Calculated properties

substitutional nitrogen (N_O) with additional fluorine near the a-HfO₂/a-In₂O₃ heterointerface, 5.5 Å into the a-In₂O₃ from interface 1 / TASK (remark: one site in one model; shallow levels aren't counted; includes a wider rearrangement of the stack; its depth differs with its charge) / lowest-formation-energy charge state with the Fermi level at the valence band edge of amorphous In₂O₃: 6 e / q(EF = E_CBM), a-In₂O₃: 4 e
gas-phase dissociative ionization e⁻ + VCl3(NMe2) → VCl3 + NMe2⁺ (rearranged) + 2 e⁻ / CCSD(T)//ωB97X-D3(BJ) (remark: not checked against measurements; some of this molecule's thresholds have a large triples correction; spin-contaminated) / thermodynamic energy threshold E_thr at 0 K: 8.77 eV
the gas-phase ligand exchange Al(CH3)2Cl + SiF4 → Al(CH3)ClF + SiF3CH3 / CCSD(T)//ωB97X-D3(BJ) (remark: not checked against measurements) / enthalpy change from reactants to products at 298 K: -53.6 kJ/mol
amorphous In-Zn oxide (In:Zn = 2:1), Zn atom (bonded to 4 O; 3.62 Å from the defect) at interstitial H (charge +1; as a hydroxyl; nearest metals In at 2.6 Å, In at 2.7 Å, In at 3.0 Å, In at 3.1 Å and In at 3.1 Å) / r2SCAN (remark: not checked against measurements; a learned potential made the glass; includes a lasting rearrangement of the glass; without the cell's charged background, about 0.2 eV higher per unit of positive charge; with the core hole its sign may differ) / ΔEB(Zn 1s, initial state) with respect to the pristine-film Zn average: 0.25 eV / initial-state Zn 1s core-level shift (CLS) from the same atom's binding energy in the pristine structure: -0.28 eV
W/o-Hf₀.₅Zr₀.₅O₂/W stack in short circuit ((001)-oriented Pca2_1 film, (110)-oriented metal), 8 cation planes thick, ordered alloy, bcc W strained to fit the film, abrupt single-domain model, polarization counted from cubic fluorite, with Pt in place of the metal of the electrode's first plane at its top interface, polarized away from the top interface, planes counted from the interface that the polarization points away from / r2SCAN+rVV10 (remark: not checked against measurements; an electrode reconstructed) / mean QTAIM charge of the cations in cation plane 1: 2.61 e / mean QTAIM charge of the cations in cation plane 2: 2.67 e / mean QTAIM charge of the cations in cation plane 3: 2.67 e / mean QTAIM charge of the cations in cation plane 4: 2.67 e / mean QTAIM charge of the cations in cation plane 5: 2.67 e / mean QTAIM charge of the cations in cation plane 6: 2.67 e
dangling bond on a Ga atom back-bonded to two As and one O, near the interface between Al₂O₃ and GaAs(001) terminated by Ga, 0.8 Å into the GaAs from interface 1, the upper cation-terminated (001) face of GaAs against Al2O3, total charge 0, reaction: among the atoms of Ga-H + H′2, a step that breaks Al-H and H-H and forms Ga-H and H-H / HISS (remark: one path at one site in one model; a more direct path may be much lower; a doubtful saddle; no saddle lies above both ends; not checked against measurements) / transition-state energy ETS referenced to the isolated neutral passivated dangling bond and H₂(g): 1.67 eV
reaction Ti(CH3)2Cp2* → Ti(CH3)Cp2* + CH3* on Si-terminated C54-TiSi2(111) precovered with 13.2 H per nm², lateral cell area: 1.82 nm² / RPBE//rev-vdW-DF2 (remark: the surface itself rearranges; the layer rearranges into a lower form than its reference; the layer has a lower arrangement that the search missed; counts from the reactant's rearranged layer; the top may be too high, as its layer is in a higher form than the reactant's; the search may have missed a lower arrangement of the layer; may include a further rebuilding of the surface; only an estimate, as no saddle converged; the reactant is unbound in this method, so this means little) / activation energy (Ea) relative to the adsorbed reactant state: 0.77 eV
Rh(111) (clean), band of the C-O stretch of CO bonded to Ni and Rh (2 modes per cell) at the reacting site after the step Ni(CO)4 → Ni(CO)3* + CO*, A_cell = 1.0 nm² / r2SCAN+rVV10 (remark: such values missed their lab check in r2SCAN+rVV10; the product may have lower forms) / ω_harm (intensity-weighted mean): 1907 1/cm
a-GaZnO (Ga:Zn = 1:2), Zn atom (bonded to 4 O at 1.90 to 2.09 Å), non-defective cell, melt-quench realization 5 / LAK on r2SCAN geometries (remark: such values missed their lab check; a learned potential made the glass) / ⁶⁷Zn NQCC (C_Q): 26.7 MHz
β-Ga2O3 (space group C2/m), Be on Ga's site next to a vacancy of O, on the Ga site with 6 O neighbours at a mean 2.00 Å and the O site with 3 Ga neighbours at a mean 1.87 Å, net spin 1 μB at charge 0 and 0 μB at charge -1, in a metastable form at charge 0 / HSE06 (remark: one charge is never the lowest (negative U); such energies were too low in their lab check) / Eem for electron capture at q = 0 (vertical, if radiative): 0.44 eV / vertical photoionisation energy for electron release from charge state -1: 3.10 eV
bare InP(110), Cl atom (bonded to Si, and to In of the surface) of intact adsorbed SiMe3Cl, coverage 0.68 per nm² / r2SCAN ΔSCF on r2SCAN+rVV10 geometries (remark: its lab check passed, but had no case like this) / binding energy Eb of the chlorine 2p3/2 level with respect to the vacuum level of the surface without adsorbates (calibrated to one measured line): 204.91 eV
Si–Si bond cleavage by aqueous HF₂⁻ at the (100)-like SiH₂-Si edge site of the H-terminated Si10 cage cluster, 3 additional explicit H₂O, etchant at 1 mol L⁻¹, associative reaction path / ωB97M-V/C-PCM//B3LYP-D4 (remark: this method missed its lab check; the change with temperature is unreliable; rough, as its top isn't a saddle; B3LYP-D4 and ωB97M-V disagree, so the saddle may be misplaced) / log₁₀(k_TST/s⁻¹) per bond (80 °C, [etchant] = 1 M): -2.0
3C-carborundum (space group F4̄3m), Fe_Si, 3C polytype, charge -1, spin 5/2, about Td symmetry, nucleus: C with 4 Si at 1.87 to 1.89 Å, 4.77 Å from the atom with the most spin, mean of 12 alike / r2SCAN on HSE06 geometries (remark: in a test radical the isotropic part was over 25% off the all-electron value) / ¹³C Fermi contact term a: 2.73 MHz / dipolar part of the ¹³C hyperfine interaction, (A∥ − A_iso)/2: 0.47 MHz
decomposition of surface-bound AlI₃ to surface-bound AlI₂ and I on Al-terminated Al₃Ti(110) bearing an I precoverage of 6.4 per nm², lateral cell area: 1.4 nm² / harmonic transition-state theory on r2SCAN+rVV10//rev-vdW-DF2 (remark: the same calculation in rev-vdW-DF2 missed its lab check on clean surfaces' barriers; the layer rearranges into a higher form than its reference, and a lower one may exist; an adsorbed state may be short-lived; it may split as it lands; the layer has a lower arrangement that the search missed; the surface itself rearranges; only an estimate, as no saddle converged; may be too fast, as any rise to the separated fragments isn't counted; the reactant is unbound in this method, so this means little) / log10 of the rate constant of the forward reaction in s⁻¹ at 200 °C: 4.2 / log10 of the rate constant of the forward reaction in s⁻¹ at 300 °C: 5.6 / log10 of the rate constant of the forward reaction in s⁻¹ at 400 °C: 6.6
amorphous form of ZrF₄, reaction ZrH* + F* + SiH4(g) → ZrH2* + SiH3F(g) at a top Zr atom (originally bonded to 6 F), A = 1.39 nm² per surface cell / r2SCAN+rVV10 (remark: not checked against measurements; one site of one small amorphous model) / reaction energy of the ligand uptake step: 0.94 eV
Cu(100) (clean surface), C atom (bonded to 3 H and N; one of 2 alike) of intact adsorbed SiMe3(NMe2), θ = 0.99 nm⁻² / r2SCAN ΔSCF on r2SCAN+rVV10 geometries (remark: not checked against measurements) / core-level C 1s binding-energy shift (relative to C bonded to 3 H and N in gaseous SiMe3(NMe2), after adding the adsorbate-free surface's work function): -0.82 eV / initial-state C 1s CLS (ref.: C bonded to 3 H and N in gas-phase DMATMS, work function Φ of the adsorbate-free surface added): 1.49 eV / relaxation contribution to the C 1s XPS chemical shift (referenced to C with 3 H and one N as bonded neighbors in TMSDMA vapor, work function of the surface before adsorption added): -2.31 eV
ZrN(100), initially unterminated, after 4.8 N/nm² were exchanged for 2 O each, removal of one surface atom as NO(g), A = 0.84 nm² per surface cell / RPBE//r2SCAN+rVV10 (remark: not checked against measurements; a rebuilt layer, which a real surface needn't reach; an upper bound) / E_rem, lowest value among the sites found, any ligands sourced from the surface: 8.44 eV
carbon adatom on carbon-precovered ruthenium (0001) (3.9 × 10¹⁴ preadsorbed atoms/cm²), lateral cell area: 1.02 nm² / rev-vdW-DF2 (remark: the layer rearranges into a higher form than its reference, and a lower one may exist; the search may have missed a lower arrangement of the layer) / smallest bond length between C of the adsorbate and Ru of the surface: 1.88 Å
a-In–Ga–Zn–O with cation ratio In:Ga:Zn = 3:1:2, Zn atom (bonded to 4 O; 3.55 Å from the defect) at an O vacancy holding two H (charge 0; as two H on metals; the missing O was bonded to 4 In; nearest metals In at 2.1 Å, In at 2.2 Å, In at 2.5 Å, In at 2.5 Å and Ga at 3.6 Å) / HSE06 on r2SCAN geometries (remark: such values missed their lab check; a learned potential made the glass) / ⁶⁷Zn NQCC (C_Q): -12.0 MHz
(110)-oriented NiF₂ surface, reaction Ni* + 2 F* + H2(g) → Ni vacancy + NiHF(g) + HF(g) at a top Ni atom (originally bonded to 5 F), A = 1.20 nm² per surface cell / RPBE//r2SCAN+rVV10 (remark: r2SCAN+rVV10 missed its lab check on which materials etch; a structure isn't fully relaxed) / overall reaction energy per removed atom: 3.68 eV
a-SiOCN (11 at.% H, Si₄₀O₄₀N₁₈C₁₀H₁₄ supercell), reaction Si-N + CH3OH → Si-OCH3 + H-N of one molecule with one Si-N bond, attack on Si bonded to 1 O and 3 N, at one 1.72 Å bond chosen for a low-energy TS, the leaving N linked to 1 H and 2 Si with angles of 116° and 116° to that bond / transition-state theory on r2SCAN+rVV10 (remark: not checked against measurements; the glass is a bond-switching model; may be several orders of magnitude too high; the attacked bond doesn't fully break; no tunnelling or back reaction) / log10 of the reaction rate constant k in s⁻¹ at 25 °C, starting from the molecular precursor state beside the bond: -3.4 / decadic logarithm of the rate in s⁻¹, normalised per bond, with the dissolved molecules in equilibrium with 1 bar of gas at 25 °C: -3.4
gaseous SiH2F(NsBu2), name: (di-sec-butylamino)fluorosilane / binary-encounter-Bethe (BEB) theory on G0W0 levels//ωB97X-D3(BJ) (remark: not checked against measurements) / Maxwellian electron-impact ionization rate coefficient at Te = 2 eV: 5.2e-16 m³/s / Maxwellian electron-impact ionization rate coefficient at Te = 3 eV: 4.7e-15 m³/s / Maxwellian electron-impact ionization rate coefficient at Te = 5 eV: 3.4e-14 m³/s / Maxwellian electron-impact ionization rate coefficient at Te = 10 eV: 1.9e-13 m³/s
a (111) superlattice of perovskite BaTiO3 and CaTiO3, 3 and 1 cation planes in turn, stress-free, space group P1, pseudocubic axes a ≤ b ≤ c / LDA (remark: not checked against measurements; the cell is polar, so this may be a frozen ferroelectric's response) / polarization estimated from nominal ionic charges: 26.9 μC/cm²
gaseous AlMe2(CH2SiMe3), name: dimethyl(trimethylsilylmethyl)aluminium / G0W0@ωB97X-D3(BJ)//ωB97X-D3(BJ) (remark: not checked against measurements) / ionization energy of occupied level 14, counted from the highest, degenerate levels grouped: 22.1 eV / ionization energy of occupied level 15, counted from the highest, degenerate levels grouped: 23.1 eV
a-InGaO (In:Ga = 3:1), O atom (bonded to 2 In and 1 Ga; 2.86 Å from the defect) at an O vacancy (charge +2; the missing O was bonded to 2 In and 1 Ga; nearest metals Ga at 2.3 Å, In at 2.5 Å, In at 2.5 Å, Ga at 2.6 Å and In at 2.9 Å) / HSE06 on r2SCAN geometries (remark: such values missed their lab check; a learned potential made the glass) / ¹⁷O quadrupole coupling C_Q (eQV_zz/h): 4.92 MHz
HCHO* → HCO* + H* on Ir(111) precovered with 2.9 PF₃/nm², lateral cell area: 1.03 nm² / rev-vdW-DF2 (remark: not checked against measurements) / ΔE of reaction with adsorbates at infinite separation: -0.58 eV
uncovered Pt(111) surface, reaction NH2* → NH* + H* (ligand's decomposition on a metal; following NH3 → NH2* + H), lateral cell area of 1.07 nm² / rev-vdW-DF2//r2SCAN+rVV10 (remark: not checked against measurements; its electronic state is in doubt) / barrier height: 1.22 eV / reverse reaction barrier: 0.99 eV
a-InZnO (In:Zn = 1:5), Zn atom (bonded to 4 O; 3.61 Å from the defect) at an O vacancy holding two H (charge +2; as one H on metal and a hydroxyl; the missing O was bonded to 2 In and 2 Zn; nearest metals Zn at 1.9 Å, Zn at 1.9 Å, In at 2.6 Å, In at 2.9 Å and Zn at 3.3 Å) / HSE06 on r2SCAN geometries (remark: such values missed their lab check; a learned potential made the glass) / ⁶⁷Zn NQCC (C_Q): -10.8 MHz
gaseous CrBr3, name: chromium tribromide / G0W0@ωB97X-D3(BJ)//ωB97X-D3(BJ) (remark: not checked against measurements) / ionization energy of occupied level 1, counted from the highest, degenerate levels grouped: 10.2 eV / ionization energy of occupied level 2, counted from the highest, degenerate levels grouped: 10.7 eV / ionization energy of occupied level 3, counted from the highest, degenerate levels grouped: 11.1 eV / ionization energy of occupied level 4, counted from the highest, degenerate levels grouped: 11.3 eV / ionization energy of occupied level 5, counted from the highest, degenerate levels grouped: 11.6 eV / ionization energy of occupied level 6, counted from the highest, degenerate levels grouped: 11.6 eV
CH₂OH* → CHOH* + H* on η2-CuAl(001) (Al/Cu-terminated, axis convention b < c < a) / optB88-vdW//rev-vdW-DF2 (remark: not checked against measurements) / ΔE of reaction with adsorbates at infinite separation: 0.74 eV
monoclinic hafnium dioxide (space group P2₁/c), La_Hf-Ta_Hf, charge -1, spin 1/2, about C1 symmetry, nucleus: Hf with 7 O at 2.05 to 2.23 Å, 3.39 Å from the atom with the most spin / PBEsol on HSE06 geometries / integrated spin magnetization in the atom's Voronoi volume: 0.012 electrons
substitutional tungsten (W_Zn) with additional hydrogen near the a-Al₂O₃/a-InGaZn₄O₇ heterointerface, 2.7 Å into the a-InGaZn₄O₇ from interface 1 / HSE06 (remark: one site in one model; not checked against measurements) / detachment energy of hydrogen as a free atom, with the charge state staying at +4: 0.77 eV